We ran r2SCAN+SOC on Br substituting for Se (next to 4 Ca) in BaCa2MgSe4 in Cmcm (1 in 16) (remark: doubtful: it includes the strain energy of another functional's geometry) and found that its energy of substitution is 0.7 eV.
When O substituting for N in In4NP3 in Pmm2 (1 in 4) is calculated with r2SCAN+D3(BJ)-ATM, the energy of substitution is -2.3 eV.
When the point defect Ge(Sb) in silver antimony telluride in I41/amd, #141 (1-in-8 replacement) is calculated with DFT (r2SCAN), the energy of substitution is 0.2 eV.
We ran r2SCAN+D3(BJ)-ATM+SOC on Cl substituting for Se (next to 3 Mg and 3 Sc) in MgScSe2 in P-3m1 (1 in 18) (remark: doubtful: it includes the strain energy of another functional's geometry) and found that its energy of substitution is 1.0 eV.
We ran hybrid DFT (HSE06) on the point defect Ru(Fe) in ScFe4P2 in P42/mnm, #136 (1-in-16 replacement) (remark: doubtful: it includes the strain energy of another functional's geometry) and found that its energy of substitution is 0.0 eV.
We ran DFT (r2SCAN) on the point defect Sb(Ge) (site 9 of 11) in SnGe11 in P1, #1 (1-in-33 replacement) and found that its energy of substitution is 0.8 eV.
When the point defect Ga(Al) (site 2 of 2) in MnFeAl2 in I-4m2, #119 (1-in-18 replacement) is calculated with DFT (r2SCAN), the energy of substitution is 0.2 eV.
We ran PET-OMat-S (machine-learned potential) on the point defect Co(Fe) in Fe2PtNiN in P4/mmm, #123 (1-in-12 replacement) and found that its energy of substitution is 0.3 eV.
When the point defect As(Te) (next to 2 Cd and 2 Zn) in CdZn2SeTe2 in Cm, #8 (1-in-12 replacement) is calculated with hybrid DFT (HSE06) (remark: doubtful: it includes the strain energy of another functional's geometry), the energy of substitution is 1.7 eV.
When the point defect Mn(Cu) in HfCuAl5 in P4/mmm, #123 (1-in-4 replacement) is calculated with hybrid DFT (HSE06), the energy of substitution is 0.4 eV.
When the point defect W(Al) in rhombohedral lanthanum aluminate in R-3c, #167 (1-in-8 replacement) is calculated with MS-PBEl (remark: doubtful: it includes the strain energy of another functional's geometry), the energy of substitution is 6.4 eV.
When Pd substituting for Pt in Ta4Pt in I4/m (1 in 5) is calculated with DFT (PBEsol), the energy of substitution is 0.9 eV.
When W substituting for Cd in Cu2CdSnTe4 in I-42m (1 in 4) is calculated with DFT (LDA) (remark: doubtful: it includes the strain energy of another functional's geometry), the energy of substitution is 3.3 eV.
We ran DFT (r2SCAN) on the point defect Au(Ir) (next to 4 Ir, 6 Ta and 2 W) in Ta3WIr4 in Pmmm, #47 (1-in-16 replacement) and found that its energy of substitution is 1.2 eV.
When the point defect Sb(Te) (site 2 of 2) in ordered BaSe0.25Te0.75 in Pmmm, #47 (1-in-12 replacement) is calculated with optB88-vdW (remark: doubtful: it includes the strain energy of another functional's geometry), the energy of substitution is 2.5 eV.
When the point defect Ag(V) in CaV2O5 in P21/m, #11 (1-in-8 replacement) is calculated with r2SCAN+rVV10 (remark: doubtful: it includes the strain energy of another functional's geometry), the energy of substitution is 6.7 eV.
We ran r2SCAN+D3(BJ)-ATM on the point defect Sn(P) in Zn2PN3 in Cmc21, #36 (1-in-6 replacement) and found that its energy of substitution is 5.0 eV.
We ran SevenNet-l3i5 (machine-learned potential) on the point defect Au(Pt) (next to 2 Co and 10 Pt) in CoPt5 in P-62m, #189 (1-in-30 replacement) and found that its energy of substitution is 0.5 eV.
When the point defect Zn(Ga) in Ru2GaB in P21/m, #11 (1-in-8 replacement) is calculated with hybrid DFT (HSE06), the energy of substitution is 0.5 eV.
We ran hybrid DFT (HSE06) on the point defect Zn(Ga) (site 4 of 7) in Ga7AlP2As6 in R3m, #160 (1-in-21 replacement) (remark: doubtful: it includes the strain energy of another functional's geometry) and found that its energy of substitution is 1.1 eV.
When the point defect As(Si) in monoclinic Pt3Si (1-in-8 replacement) is calculated with DFT (PBEsol), the energy of substitution is 1.9 eV.
We ran MS-B86bl on the point defect W(Si) in lonsdaleite silicon (1-in-36 replacement) (remark: doubtful: it includes the strain energy of another functional's geometry) and found that its energy of substitution is 4.3 eV.
When Fe substituting for Ta in a sheet of HfTaS3Se (1 in 6) is calculated with r2SCAN+rVV10 (remark: doubtful: it includes the strain energy of another functional's geometry), the energy of substitution is 2.1 eV.
We ran hybrid DFT (HSE06) on the point defect Gd(Sc) in thortveitite (scandium disilicate) in C2/m, #12 (1-in-8 replacement) (remark: doubtful: it includes the strain energy of another functional's geometry) and found that its energy of substitution is 0.2 eV.
When the point defect Te(Br) in a sheet of CaOBr (1-in-8 replacement) is calculated with r2SCAN+rVV10, the energy of substitution is 3.3 eV.
When the point defect Mo(Cu) in Ba2CuO3 in Immm, #71 (1-in-5 replacement) is calculated with DFT (PBEsol), the energy of substitution is -1.7 eV.
When W substituting for Ti in Ti4N5 in I4/m (1 in 16) is calculated with DFT (r2SCAN), the energy of substitution is 2.6 eV.
When the point defect P(S) (site 1 of 3) in Ti4PdS8 in C2/m, #12 (1-in-16 replacement) is calculated with TM (remark: doubtful: it includes the strain energy of another functional's geometry), the energy of substitution is 1.5 eV.
We ran hybrid DFT (HSE06) on the point defect Fe(Al) in MoSi2-type Au2Al (1-in-9 replacement) and found that its energy of substitution is 0.8 eV.
We ran hybrid DFT (HSE06) on C substituting for B in Ti2TaB6 in P6/mmm (1 in 18) (remark: doubtful) and found that its energy of substitution is 2.3 eV.
When the point defect Ge(Ga) (8-fold site) in SrLaGa2 in P-1, #2 (1-in-16 replacement) is calculated with hybrid DFT (HSE06), the energy of substitution is -0.6 eV.
We ran GAM on Mo substituting for Cu in CuBS2 in I-42d (1 in 10) (remark: doubtful: it includes the strain energy of another functional's geometry) and found that its energy of substitution is 4.0 eV.